DFT results

[MACE-MPA-0 (machine-learned potential)] La6NO5 [C2/m]: polycrystalline shear modulus in the Voigt-Reuss-Hill approximation = 62.60 GPa, Hill Young's modulus E_H = 163.4 GPa, Poisson's ratio (Voigt–Reuss–Hill average) = 0.305, polycrystalline longitudinal elastic wave velocity v_l = 5.416 km s⁻¹, S-wave velocity of the polycrystalline material = 2.868 km s⁻¹, Debye temperature derived from elastic moduli = 372.1 K
[DFT-PBEsol] AgAu2CsSe2 [C2/m], neutral V(Au) defect, supercell of 36 atoms: calculated largest eigenvalue gap in the neighborhood of the Fermi level = 1.460 eV, calculated HOMO-LUMO energy gap ΔE_HL = 0.000 eV
[DFT-PBEsol] MgRuO4, (001) film, about 8 Å thick ({101} on the underlying tetragonal axes), with Se for the outermost O: work function φ = 5.65 eV
[vdW-DF-cx] As2O8Zn3 [P-1]: directional harmonic mean hole mass ⟨1/m_h*⟩⁻¹ = 1.794 m₀
[hybrid DFT (HSE06)] PdPt5Zn4 (110) surface [P4/mmm], d_slab = 7.9 Å: work function φ = 4.91 eV
[PBEsol+D3(BJ)] BiTe2 [C2/m], two-dimensional structure, 1 monolayer: electron affinity (EA) = 4.24 eV
[DFT-PBEsol] BaIrRhB2 [I-4m2], S substituting for B, 1 in 10: density of states N(E) averaged over approximately E_F ± 0.4 eV = 0.311 states/eV per atom
[HSEsol] C2TaV, (100) thin film, t ≈ 13 Å, outermost V atoms replaced with Nb: calculated band gap E_g = 0.00 eV
[HSE06+D3(BJ)] S10Sn4Zr [C2/m], two-dimensional structure, thickness of 2 layers: calculated band gap E_g = 1.82 eV
[DFT-PBEsol] HfNbO8Ti2 [Pmm2], neutral V(O) defect (site 6 of 8), supercell of 24 atoms: density of states N(E) averaged over approximately E_F ± 0.4 eV = 0.383 states/eV per atom
[DFT (r2SCAN)] HfInIr2 (100) surface [I4/mmm], d_slab = 8.6 Å: density of states N(E) averaged over approximately E_F ± 0.2 eV = 0.502 states/eV per atom
[r²SCAN+D3(BJ)] NiSe [R-3m], sheet, 2 layers: work function φ = 4.85 eV
[r²SCAN+D3(BJ)] AgCuHgSe4Si [I-4], Zn(Hg) defect, sublattice concentration 1/4: calculated largest eigenvalue gap in the neighborhood of the Fermi level = 0.293 eV, calculated HOMO-LUMO energy gap ΔE_HL = 0.293 eV
[hybrid DFT (HSE06)] Ge6Ti5Zr5 [Amm2], Al(Ge) defect (site 1 of 4), sublattice concentration 1/12: density of states N(E) averaged over approximately E_F ± 0.4 eV = 0.403 states/eV per atom
[DFT-PBEsol] Ta8Ir [I4/mmm], (110) surface, 13.7 Å film: density of states N(E) averaged over approximately E_F ± 0.2 eV = 0.926 states/eV per atom
[DFT (r2SCAN)] LaYAgAl [P4mm], (110) surface, 5.0 Å film: surface energy σ = 0.98 J m⁻²
[BLYP] Co2HfSi2 [I4/mmm], As(Co) defect, sublattice concentration 1/10: density of states N(E) averaged over approximately E_F ± 0.4 eV = 0.578 states/eV per atom
[r²SCAN+SOC] IrY5Zn4 (110) surface [P4/mmm], d_slab = 4.9 Å: work function φ = 3.28 eV
[DFT (r2SCAN)] GaInSb2 (110) surface [Pmc21], d_slab = 7.7 Å: electron affinity (EA) = 3.90 eV
[DFT (r2SCAN)] ZrS2I2, Br substituting for I in a sheet, 1 in 12: calculated largest eigenvalue gap in the neighborhood of the Fermi level = 1.791 eV, calculated HOMO-LUMO energy gap ΔE_HL = 1.791 eV
[DFT (r2SCAN)] Al4NiPt3 [P4/mmm], Cu(Pt) defect (14-fold site), sublattice concentration 1/12: density of states N(E) averaged over approximately E_F ± 0.4 eV = 0.334 states/eV per atom
[OFR2] Au2Pd8Te (110) surface [C2/m], d_slab = 11.6 Å: density of states N(E) averaged over approximately E_F ± 0.2 eV = 0.904 states/eV per atom
[hybrid DFT (HSE06)] Ca2Fe2P2CN [Imma]: net magnetic moment μ = 0.41 μB per atom
[DFT-PBEsol] Ga5Ir6Ni (001) surface [Immm], d_slab = 12.7 Å: density of states N(E) averaged over approximately E_F ± 0.2 eV = 0.628 states/eV per atom, spin polarization ratio near the Fermi energy = -6.18 %, maximum spin magnetic moment on a single atom = 0.367 μ_B
[DSH] BaO6PbZr2 [Fm-3m]: calculated band gap E_g = 5.06 eV
[hybrid DFT (HSE06)] AgSc4Zn5 [P4/mmm]: calculated band gap E_g = 0.00 eV
[vdW-DF3-opt2] InSSb3Te5 [Cm], two-dimensional structure, thickness of 3 layers: calculated band gap E_g = 0.21 eV
[PBEsol+DMFT] Hf5MnRh4 [P4/mmm]: largest long-lived d-shell local moment in the paramagnetic state = 0.168 μ_B, highest instantaneous on-site magnetic moment of the d electrons = 1.768 μ_B, quasiparticle mass renormalisation = 1.095
[r²SCAN+SOC] Cd2MgSe4Zn [P-42m], neutral Mg(Zn) defect, 32-site supercell, all Δμ = 0 relative to the elemental phases (remark: doubtful: it includes the strain energy of another functional's geometry): defect formation enthalpy ΔH_f = -1.33 eV
[r²SCAN+SOC] As3AuLa2Rh4 [P-4m2], neutral V(Rh) defect (site 2 of 3), 30-site supercell, all Δμ = 0 relative to the elemental phases (remark: doubtful: it includes the strain energy of another functional's geometry): defect formation enthalpy ΔH_f = 1.24 eV
[DFT (r2SCAN)] MgS3Se3Zn5 [Pm], P(S) defect (site 1 of 3), sublattice concentration 1/6: calculated largest eigenvalue gap in the neighborhood of the Fermi level = 1.910 eV, calculated HOMO-LUMO energy gap ΔE_HL = 0.000 eV
[optB88-vdW] WMoSi2C4 [P3m1] (remark: doubtful: it includes the strain energy of another functional's geometry): ΔH_f = 0.13 eV atom⁻¹